Simulation summary

- LiSb3Te2 in P-3m1: PBEsol bulk modulus B0 41 GPa
- TiVRe2 in Fm-3m: r2SCAN bulk modulus B0 273 GPa
- Sc7HfIr16Al8 in Fm-3m: r2SCAN bulk modulus B0 216 GPa
- AuGeSiP3 in Cc: r2SCAN+rVV10 bulk modulus B0 96 GPa
- AgBS2 in I-42d: r2SCAN+rVV10 bulk modulus B0 102 GPa
- RbTaN2 in I-42d: r2SCAN bulk modulus B0 57 GPa
- Cu7Al in Fm-3m: r2SCAN bulk modulus B0 156 GPa
- V2Be3Zn in P63/mmc: PBEsol bulk modulus B0 165 GPa
- Zn2SbAs in Pca21: r2SCAN bulk modulus B0 63 GPa
- CdSnO3 in Pnma: r2SCAN bulk modulus B0 186 GPa; vs experimental value: CdSnO3 (phase not stated): bulk modulus = 185 GPa
- Cu6ZnAl in Fm-3m: r2SCAN bulk modulus B0 149 GPa
- SrMo4O8 in P-1: r2SCAN bulk modulus B0 108 GPa